Computed values

Within DFT (r2SCAN), In1 Pd6 V1 [P4/mmm] is found to have a transverse speed of sound in a polycrystal of 2.436 km/s and an elastic Debye temperature of 328.1 K.
Within PET-OMat-S (machine-learned potential), CdSbP [C2] is found to have a bulk modulus of 31 GPa.
Hf2 S5 Ta1 Te1 [P3m1] was studied in r2SCAN+rVV10, where its formation energy equals -1.5 eV/atom.
Within DFT (PBEsol), In6N4PAs [P3m1] (-2% biaxial strain in the (0001) plane) is found to have a volume of 18 Å³/atom.
Within RPA@PBEsol, Co1 Ni4 Ru2 Si4 [P3m1] (remark: doubtful: it includes the strain energy of another functional's geometry) is found to have a formation energy of -0.3 eV/atom.
ordered In0.25Al0.75P [Amm2] (+2% (100) biaxial strain) was studied in DFT (PBEsol) (remark: doubtful), where its mean electronic relative permittivity equals 9.026 and its long-wavelength refractive index (mean over directions) equals 3.004.
In1 Pt2 Si1 Zn4 [P-6m2] was studied in hybrid DFT (HSE06), where its density of states within about 0.2 eV of the Fermi level equals 0.145 states/eV per atom.
Au1 Ca2 Mg1 N1 [P4/mmm] was studied in DFT (PBEsol), where its calculated band gap equals 0.0 eV.